Simulation summary

hexagonal AuMn₄C₂As (space group #187)
functional: PBEsol
DOS spin polarization near E_F: -46.18 %
Voigt–Reuss–Hill shear modulus: 88.56 GPa
polycrystalline Young's modulus (Hill): 232.1 GPa
elastic modulus C11: 319.3 GPa
elastic modulus C12: 131.2 GPa
elastic modulus C13: 156.0 GPa

trigonal Al₂TiLa₃O₉ (space group #164)
functional: r2SCAN
DOS spin polarization near E_F: 81.33 %

hexagonal Bi₂NiMn₆ (space group #189)
functional: HSE06
remark: doubtful
DOS spin polarization near E_F: 20.38 %

hexagonal Co₆UGe₆ (space group #191), +2.4% uniaxial strain along [11-20]
functional: PBEsol
DOS spin polarization near E_F: 28.61 %
σ_uniaxial (tensile > 0): 5.611 GPa

LiEuBi (space group P63/mmc), on the lattice of LiBaBi
functional: PBEsol
DOS spin polarization near E_F: 99.74 %
largest local magnetic moment (spin contribution): 6.666 μ_B

cubic ZrCuF6 (space group Fm-3m)
functional: LDA
DOS spin polarization near E_F: -100 %
largest local magnetic moment (spin contribution): 0.766 μ_B

triclinic V₉O₁₇ (space group #2), +0.75% biaxial strain in the (001) plane
functional: r2SCAN-L
DOS spin polarization near E_F: 98.01 %

CoIn4Cu5 (space group P3m1), on the lattice of CoAg4Cu5
functional: LDA
remark: doubtful
DOS spin polarization near E_F: -35.39 %

rhombohedral VCr₂CdO₆ (space group #146), R3 order with 100% unlike pairs
functional: r2SCAN
DOS spin polarization near E_F: 100 %
largest local magnetic moment (spin contribution): 2.606 μ_B

Rb2MoWCl12 (space group R-3m), +1.5% biaxial strain in the (0001) plane
functional: PBEsol
DOS spin polarization near E_F: 67.09 %
largest local magnetic moment (spin contribution): 1.078 μ_B
energy difference ΔE with respect to the unstrained lattice: 0.505 meV atom⁻¹
average of the two in-plane principal stresses (tension taken as positive): 0.272 GPa

cubic CoBa₂PO₆ (space group #225)
functional: r2SCAN
DOS spin polarization near E_F: -100 %
largest local magnetic moment (spin contribution): 2.862 μ_B

tetragonal cerium fluorosulfide (space group #129), -0.75% biaxial strain in the (001) plane
functional: PBEsol
DOS spin polarization near E_F: 95.26 %
largest local magnetic moment (spin contribution): 0.860 μ_B
energy difference ΔE with respect to the unstrained lattice: 1.002 meV atom⁻¹
average of the two in-plane principal stresses (tension taken as positive): -1.283 GPa